Task: estimate the r2SCAN meta-GGA result for V12SnGeSi2 [Fm-3] (remark: doubtful: it includes the strain energy of another functional's geometry).
Answer: E_mix (ref. V6GeSi and V6SnSi, both Pm-3) -4.533 meV per atom